Computed values

Calculations on Mo₂CaBaO₈ (I4̄) with HSE yield an E_mix (ref. BaMoO₄ and CaMoO₄, both I41/a) of 31.32 meV per atom.